Computed values

Compound & Symmetry & Case & Theory & Result \\
\hline
GaAl7N8 & Cm & interstitial Li, an ordered alloy & DFT-r2SCAN & net atomic charge of Li from Bader analysis, defect charge state +1 0.84 e \\
MgZn3Se4 & P-43m & Li on Mg's site, an ordered alloy & DFT-r2SCAN & net atomic charge of Li from Bader analysis, defect charge state -1 0.87 e \\
cubic boron monoarsenide & - & Li dopant on a B site (Li_B) & DFT-r2SCAN & net atomic charge of Li from Bader analysis, defect charge state 0 0.84 e; net atomic charge of Li from Bader analysis, defect charge state -1 0.79 e; net atomic charge of Li from Bader analysis, defect charge state -2 0.78 e \\